Computed values

With Boltzmann equation in r²SCAN, we obtain for iridium sesquisulfide (Ir2S3) (Pbcn) a mean lattice thermal conductivity in r2SCAN at 300 K of 27.8 W/(m K).
With HSE, we obtain for Cu2O (Fd-3m) a computed least direct gap of 2.61 eV, a density of 3.15 g/cm³ and an energy above competing phases of 72 meV/atom. In experiments on Cu2O (Pn-3m), the band gap is 2.1 eV (direct). In experiments on Cu2O (cuprite, Pn-3m), the density is 6.1047 g/cm³ (299 K, X-ray density).
Calculations on Bi4O7 (P-1) with r²SCAN+rVV10 yield a formation energy of -1.26 eV/atom.
With r²SCAN, we obtain for Y2ReOs2Al (C2/m) a formation energy of -0.40 eV/atom.